Simulation summary

According to HSE06, P substituting for C paired with Sc substituting for Si in 4H-carborundum (4H polytype, charge +1, spin 1/2, on the quasi-cubic site of C and the quasi-cubic site of Si, about Cs symmetry, nucleus: Si with 4 C at 1.87 to 1.89 Å, 4.48 Å from the atom with the most spin, mean of 2 alike) (remark: the isotropic part lacks core polarization) has a ²⁹Si HFC A<sub>xx</sub> (principal value of smallest magnitude) of -3.34 MHz, a ²⁹Si A-tensor principal component of second-largest magnitude of -3.71 MHz and a ²⁹Si HF tensor principal value A<sub>ii</sub> (largest in magnitude) of -11.1 MHz.